vanadium niobium oxide VNbO<sub>4</sub> (C2/c), Vac<sub>V</sub><sup>×</sup>, pure-element reservoirs, 24-atom supercell; LAK (remark: doubtful: it includes the strain energy of another functional's geometry); formation enthalpy 4.6 eV
ordered Hf<sub>0.5</sub>Ti<sub>0.5</sub>MoN (Pm), Hf<sub>Ti</sub><sup>×</sup>, pure-element reservoirs, 24-atom supercell; SevenNet-0 (machine-learned potential); formation enthalpy 0.3 eV
Zr<sub>4</sub>CN<sub>3</sub> (P-1), V<sub>Zr</sub><sup>×</sup> (site 5 of 5), pure-element reservoirs, 32-atom supercell; PET-MAD-S 1.6 (machine-learned potential); formation enthalpy 3.1 eV
yttrium palladium boride Y<sub>2</sub>Pd<sub>6</sub>B (Fm-3m), V<sub>Y</sub><sup>×</sup>, pure-element reservoirs, 36-atom supercell; PBEsol; formation enthalpy 2.9 eV
ordered K<sub>0.5</sub>Na<sub>0.5</sub>MgBi (P4mm), V<sub>K</sub><sup>×</sup>, pure-element reservoirs, 24-atom supercell; TPSS (remark: doubtful: it includes the strain energy of another functional's geometry); formation enthalpy 1.7 eV
Rb2Cd2OSe2 (C2/m), neutral Cd vacancy, 28-atom cell, from the pure elements; GAM (remark: doubtful: it includes the strain energy of another functional's geometry); formation enthalpy 2.9 eV
Mg<sub>5</sub>Al<sub>9</sub> intermetallic (R-3m), Al<sub>Mg</sub><sup>×</sup> (16-fold site), Mg-rich limit, 56-atom supercell; mBEEF (remark: doubtful: it includes the strain energy of another functional's geometry); formation enthalpy 0.4 eV
hafnium titanium niobium nitride Hf<sub>3</sub>TiNbN<sub>5</sub> (R3m), V<sub>Hf</sub><sup>×</sup> (site 1 of 3), pure-element reservoirs, 40-atom supercell; r2SCAN (remark: doubtful); formation enthalpy 1.7 eV
tin hafnium niobium sulfide SnHfNb<sub>2</sub>S<sub>8</sub> (P2/m), V<sub>S</sub><sup>×</sup> (next to 1 Nb and 2 Sn), pure-element reservoirs, 24-atom supercell; r²SCAN+D3(BJ)-ATM; formation enthalpy 1.4 eV
Fe<sub>12</sub>B<sub>5</sub>Si (Immm), V<sub>Fe</sub><sup>×</sup> (3-fold site), pure-element reservoirs, 36-atom supercell; PBEsol (remark: doubtful: the run may have ended in a false, metastable or unconverged electronic or spin state); formation enthalpy 2.1 eV
yttrium scandium nitride YScN<sub>2</sub> (P2/m), V<sub>N</sub><sup>×</sup> (site 2 of 4), pure-element reservoirs, 24-atom supercell; r²SCAN+D3(BJ)-ATM+SOC (remark: doubtful: it includes the strain energy of another functional's geometry); formation enthalpy 3.8 eV
Zr<sub>6</sub>FeGa<sub>2</sub> intermetallic (P-62m), N<sub>i</sub><sup>×</sup>, pure-element reservoirs, 27-atom supercell; HSE06 (remark: doubtful: it includes the strain energy of another functional's geometry); formation enthalpy -2.9 eV
B<sub>4</sub>PAs<sub>2</sub>Sb (Pmm2), V<sub>P</sub><sup>×</sup>, pure-element reservoirs, 32-atom supercell; MACE-MPA-0 (machine-learned potential); formation enthalpy 3.7 eV
PbSnSeTe (Pmm2), V<sub>Se</sub><sup>×</sup> (next to 4 Pb and 2 Sn), pure-element reservoirs, 32-atom supercell; HSE06 (remark: doubtful: it includes the strain energy of another functional's geometry); formation enthalpy 2.3 eV
gold copper gallium telluride AuCu<sub>2</sub>GaTe<sub>4</sub> (I-42m), Au<sub>i</sub><sup>×</sup>, pure-element reservoirs, 32-atom supercell; r2SCAN; formation enthalpy 0.3 eV
Sr<sub>8</sub>PtBi<sub>5</sub> intermetallic (I-4), V<sub>Sr</sub><sup>×</sup> (9-fold site), pure-element reservoirs, 28-atom supercell; HSE06 (remark: doubtful: it includes the strain energy of another functional's geometry); formation enthalpy 2.3 eV